First-principles data

With rev-vdW-DF2, we obtain for PH on Rh(100) a d_min(P–Rh), adsorbate P to surface Rh of 2.31 Å and a d(P–H) in the adsorbate of 1.43 Å.